DFT (r2SCAN) run on monoclinic Ga₂O₃, hydrogen–carbon complex (Hᵢ–C_O), charge +3, at a 3-fold site of O, C1 but nearly Cs symmetry, local vibrational mode: the highest of 5, mainly a stretch of C-H finished: proportion of the vibrational mode's kinetic energy localised on the hydrogen of the defect = 0.93, proportion of the vibrational mode's kinetic energy localised on the carbon of the defect = 0.07
DFT (r2SCAN) run on monoclinic ZrO2 [P21/c], C on O's site, charge +3, at a 3-fold site of O, C1 symmetry, local vibrational mode: the 2nd highest of 2, mainly a stretch of O-C finished: proportion of the vibrational mode's kinetic energy localised on the carbon of the defect = 0.65, fractional contribution to the kinetic energy of the mode from one oxygen atom located 1.40 Å from the defect carbon = 0.27, fractional contribution to the kinetic energy of the mode from one oxygen atom located 1.38 Å from the defect carbon = 0.04
DFT (r2SCAN) run on 2H-MoS₂ [P6₃/mmc], hydrogen at an interstitial site (Hᵢ), 2H polytype, at the measured lattice, charge -1, Cs symmetry, local vibrational mode: the highest of 3, mainly a stretch of S-H finished: proportion of the vibrational mode's kinetic energy localised on the hydrogen of the defect = 0.98, fractional contribution to the kinetic energy of the mode from one sulfur atom located 1.43 Å from the defect hydrogen = 0.02, angle between the c axis and the displacement of the defect H atom = 51 degrees
DFT (r2SCAN) run on wurtzite GaN [P6₃mc], nitrogen self-interstitial (Nᵢ), charge +1, Cs symmetry, local vibrational mode: the highest of 2, mainly a stretch of N-N finished: fraction of the mode's kinetic energy on one N atom 1.26 Å from the defect N atom = 0.51, proportion of the vibrational mode's kinetic energy localised on the nitrogen of the defect = 0.49, angle between the c axis and the displacement of the defect N atom = 56 degrees
DFT (r2SCAN) run on 4H-SiC, hydrogen at an interstitial site (Hᵢ), 4H polytype, charge -1, C3v symmetry, local vibrational mode: the highest of 2 finished: proportion of the vibrational mode's kinetic energy localised on the hydrogen of the defect = 0.94, angle between the c axis and the displacement of the defect H atom = 0 degrees
DFT (r2SCAN) run on m-HfO₂, tantalum–carbon complex (Ta_Hf–C_O), charge -2, at a 4-fold site of O, C1 symmetry, local vibrational mode: the only one (remark: may lie within the host's longitudinal optical band) finished: proportion of the vibrational mode's kinetic energy localised on the carbon of the defect = 0.78, fractional contribution to the kinetic energy of the mode from one oxygen atom located 2.68 Å from the defect carbon = 0.02
DFT (r2SCAN) run on beta-Si3N4 [P63/m], Si on N's site next to Ti on Si's site, charge +3, Cs symmetry, local vibrational mode: the 2nd highest of 4, mostly of atoms other than the defect's Si, in a phonon gap finished: fractional contribution to the mode's kinetic energy from the larger contributor of 2 nitrogen atoms 1.73 Å from the defect's silicon = 0.21, fraction of the mode's kinetic energy on an N atom 1.73 Å from the defect's Si (smaller fraction of 2 such atoms) = 0.14, normalised kinetic energy distribution (KED) weight of the N atom contributing more to the mode out of 2 nearby = 0.13, fractional contribution of a nearby nitrogen atom to the kinetic energy of the mode (lesser of 2 such contributions) = 0.03, proportion of the vibrational mode's kinetic energy localised on the silicon of the defect = 0.03
DFT (r2SCAN) run on alpha-quartz SiO2 [P3221], C on Si's site next to Ge on Si's site, charge 0, C1 symmetry, local vibrational mode: the 2nd highest of 5, in a phonon gap finished: proportion of the vibrational mode's kinetic energy localised on the carbon of the defect = 0.39, fractional contribution to the mode's kinetic energy from the larger contributor of 2 oxygen atoms 1.40 Å from the defect's carbon = 0.16, fractional contribution to the kinetic energy of the mode from one oxygen atom located 1.39 Å from the defect carbon = 0.06, kinetic energy distribution (KED) fraction for one oxygen atom in the vicinity of the defect = 0.03, fraction of the mode's kinetic energy on an O atom 1.40 Å from the defect's C (smaller fraction of 2 such atoms) = 0.03, angle between the c axis and the displacement of the defect C atom = 72 degrees
DFT (r2SCAN) run on diamond cubic Si [Fd3̄m], boron at an interstitial site (Bᵢ), charge +1, C3v symmetry, local vibrational mode: the only one finished: proportion of the vibrational mode's kinetic energy localised on the boron of the defect = 0.85, fraction of the mode's kinetic energy on a Si atom 2.02 Å from the defect's B atom = 0.10, fraction of the mode's kinetic energy on a Si atom 2.10 Å from the defect's B atom = 0.05, displacement angle θ relative to ⟨111⟩ (defect B) = 0 degrees
DFT (r2SCAN) run on cubic diamond (C), hydrogen–nitrogen complex (Hᵢ–N_C), charge 0, C3v symmetry, local vibrational mode: the 2nd highest of 2, a bend or wag of H across its bonds to C and N, 2-fold degenerate finished: proportion of the vibrational mode's kinetic energy localised on the hydrogen of the defect = 0.69, largest single-atom fractional contribution to the kinetic energy of the mode among 3 nearby carbon atoms = 0.06, modal KE fraction (nearby C, 2nd highest value of 3) = 0.06, fractional contribution of a nearby carbon atom to the kinetic energy of the mode (3rd highest of 3 such contributions) = 0.06, fraction of the mode's kinetic energy on a C atom 1.04 Å from the defect's H atom = 0.04
DFT (r2SCAN) run on HfZrO₄ (hafnium zirconium oxide) [Pc], hydrogen–tantalum complex (Hᵢ–Ta_Hf), polar orthorhombic phase, Hf and Zr in alternate (001) planes, charge 0, C1 symmetry, local vibrational mode: the 2nd highest of 3 finished: proportion of the vibrational mode's kinetic energy localised on the hydrogen of the defect = 0.94, fractional contribution to the kinetic energy of the mode from one oxygen atom located 2.10 Å from the defect hydrogen = 0.03
DFT (r2SCAN) run on InGaZnO₄ (indium gallium zinc oxide) [P2/m], zinc–silicon complex (Zn_Ga–Si_Ga), Ga and Zn ordered in rows, charge 0, C1 symmetry, local vibrational mode: the highest of 4 finished: proportion of the vibrational mode's kinetic energy localised on the silicon of the defect = 0.45, fractional contribution to the kinetic energy of the mode from one oxygen atom located 1.63 Å from the defect silicon = 0.37, fractional contribution to the kinetic energy of the mode from one oxygen atom located 1.64 Å from the defect silicon = 0.15
DFT (r2SCAN) run on diamond-cubic Ge, oxygen–hydrogen complex (Oᵢ–Hᵢ), at the measured lattice, charge +1, C2 symmetry, local vibrational mode: the 3rd highest of 5 finished: proportion of the vibrational mode's kinetic energy localised on the oxygen of the defect = 0.86, proportion of the vibrational mode's kinetic energy localised on the hydrogen of the defect = 0.06, mode KE fraction on one Ge at 1.90 Å from defect O (higher of 2 values) = 0.04, lesser of the fractional contributions to the mode kinetic energy from the 2 Ge neighbours 1.90 Å away from the O of the defect = 0.04, displacement angle θ relative to ⟨111⟩ (defect O) = 0 degrees
DFT (r2SCAN) run on zincblende GaAs, silicon–sulfur complex (Si_As–S_As), charge 0, Cs symmetry, local vibrational mode: the 3rd highest of 3, mainly a stretch of Ga-Si finished: proportion of the vibrational mode's kinetic energy localised on the silicon of the defect = 0.78, fraction of the mode's kinetic energy on a Ga atom 2.39 Å from the defect's Si atom = 0.14, fraction of the mode's kinetic energy on a Ga atom 2.37 Å from the defect's Si atom = 0.06, displacement angle θ relative to ⟨111⟩ (defect Si) = 17 degrees
DFT (r2SCAN) run on bixbyite In₂O₃, oxygen–gallium complex (Oᵢ–Ga_In), charge +2, C1 symmetry, local vibrational mode: the 2nd highest of 2, an asymmetric O-O-O stretch finished: proportion of the vibrational mode's kinetic energy localised on the oxygen of the defect = 0.42, kinetic energy distribution (KED) fraction of the mode for O at 1.45 Å from the defect O (higher-share atom of 2) = 0.19, E_kin(atom)/E_kin(mode) for O at 1.45 Å from the defect O (smaller ratio of 2 such atoms) = 0.19, displacement angle θ relative to ⟨110⟩ (defect O) = 4 degrees
DFT (r2SCAN) run on zincblende SiGe, hydrogen–gallium complex (Hᵢ–Ga_Si), an ordered alloy, charge 0, Cs symmetry, local vibrational mode: the highest of 4 found about its light atoms, mainly a stretch of Ge-H finished: proportion of the vibrational mode's kinetic energy localised on the hydrogen of the defect = 0.99, displacement angle θ relative to ⟨111⟩ (defect H) = 2 degrees